wurtzite GaN in P63mc, Mn on Ga's site next to interstitial N, charge -1, spin 2, about Cs symmetry, nucleus: Ga with 4 N at 1.89 to 1.96 Å, 3.21 Å from the atom with the most spin, mean of 2 alike | DD-PBE0 on HSE06 geometries (remark: the isotropic part lacks core polarization) | Fermi contact term for ⁶⁹Ga 9.13 MHz | anisotropic part (A∥ − a_iso)/2 of the ⁶⁹Ga hyperfine interaction 0.49 MHz
β-Ga2O3 in C2/m, Be on Ga's site next to Ge on Ga's site, charge +1, spin 1/2, on the Ga site with 4 O at a mean 1.84 Å and the Ga site with 4 O at a mean 1.84 Å, about C1 symmetry, nucleus: Ga with 6 O at 1.94 to 2.09 Å, 4.17 Å from the atom with the most spin | HSE (remark: the isotropic part lacks core polarization) | Fermi contact term for ⁶⁹Ga -4.04 MHz | anisotropic part (A∥ − a_iso)/2 of the ⁶⁹Ga hyperfine interaction 0.23 MHz